Formula	Space group	Functional	Optical transmission window width above the lowest-energy plasmon [eV]	Width of the hyperbolic energy window [eV]	C* (CIE L*C*h)	L* colour parameter	CIELAB a*	b* (yellowness/blueness)
PdLi2Cl5	C2/m, #12	r2SCAN+rVV10	4.19	2.02	12	64	-4	12